DFT results

Compound; Symmetry; Method; Result
Cd1 Hg4 S1 Se2 Te2; Cm, monoclinic; r2SCAN; "mean nearest-neighbour (NN) distance of selenium for a coordination number of 4 2.689 Å; mean nearest-neighbour (NN) distance of sulfur for a coordination number of 4 2.601 Å"
Au3 Nb1 S2 Se1 Te1; Cm, monoclinic; HSE06; "mean nearest-neighbour (NN) distance of selenium for a coordination number of 4 2.585 Å; mean nearest-neighbour (NN) distance of sulfur for a coordination number of 4 2.468 Å"
Ag2 Hg1 S2 Se1 Sn1 Te1; Cm, monoclinic; r2SCAN; "mean nearest-neighbour (NN) distance of selenium for a coordination number of 4 2.647 Å; mean nearest-neighbour (NN) distance of tellurium for a coordination number of 4 2.786 Å"
CdHg4Se3Te2; Cm; r2SCAN; mean nearest-neighbour (NN) distance of selenium for a coordination number of 4 2.692 Å
S5 Se1 Y4; Cm, monoclinic; r2SCAN; "mean nearest-neighbour (NN) distance of selenium for a coordination number of 4 2.876 Å; mean nearest-neighbour (NN) distance of sulfur for a coordination number of 4 2.746 Å"
Hg1 Mg2 Se3 Te1 Zn1; Pmm2, orthorhombic; r2SCAN; mean nearest-neighbour (NN) distance of selenium for a coordination number of 4 2.597 Å
Mg2 S3 Se1 Zn2; C2, monoclinic; r2SCAN; "mean nearest-neighbour (NN) distance of selenium for a coordination number of 4 2.498 Å; mean nearest-neighbour (NN) distance of sulfur for a coordination number of 4 2.400 Å"
I1 Mg1 Sb1 Se2; C2/m, monoclinic; r2SCAN; mean nearest-neighbour (NN) distance of selenium for a coordination number of 4 2.804 Å
Ag1 In1 Se1 Te1; I2₁2₁2₁, orthorhombic; r2SCAN; mean nearest-neighbour (NN) distance of selenium for a coordination number of 4 2.658 Å
Be2 S2 Se3 Te1 Zn4; C2, monoclinic; r2SCAN; "mean nearest-neighbour (NN) distance of selenium for a coordination number of 4 2.385 Å; mean nearest-neighbour (NN) distance of tellurium for a coordination number of 4 2.563 Å"
I1 Mg1 S1 Sb1 Se1; C2/m, monoclinic; r2SCAN; "mean nearest-neighbour (NN) distance of selenium for a coordination number of 4 2.853 Å; mean nearest-neighbour (NN) distance of sulfur for a coordination number of 4 2.641 Å"
Cu2HgSnSe2Te2; C2; r2SCAN; mean nearest-neighbour (NN) distance of selenium for a coordination number of 4 2.543 Å
Mg4 S4 Se1 Te1 Zn2; Cm, monoclinic; r2SCAN; "mean nearest-neighbour (NN) distance of selenium for a coordination number of 4 2.533 Å; mean nearest-neighbour (NN) distance of tellurium for a coordination number of 4 2.689 Å"
Ag2ZnSiS2TeSe; P1; HSE06; mean nearest-neighbour (NN) distance of selenium for a coordination number of 4 2.542 Å
Mg2Hg4Se3S3; P1; HSE06; mean nearest-neighbour (NN) distance of selenium for a coordination number of 4 2.645 Å
Ge2 S1 Sb1 Sc1 Se4; Cm, monoclinic; HSE06; "mean nearest-neighbour (NN) distance of selenium for a coordination number of 4 2.773 Å; mean nearest-neighbour (NN) distance of sulfur for a coordination number of 4 2.656 Å"